Computed values

formula, symmetry, theory, average hole effective mass [m0], DOS effective mass of electrons mde [m0], m*e along the lightest axis [m0], electron effective mass in the heaviest direction [m0], interband spacing to the next-higher band at the electron band edge [eV], DOS effective mass md* for holes [m0]
PbAsO₃Cl, "R-3, no. 148", "a calculation of effective masses (r2SCAN on HSE06+D3's structure, without spin-orbit coupling)", 1.83, 0.51, 0.48, 0.61, 1.28, 5.33